{"formula": "Fr3NbF8", "sg": "I-42m", "xc": "r²SCAN", "closest Nb–F contact distance [Å]": 2.00, "closest Fr–F contact distance [Å]": 2.99}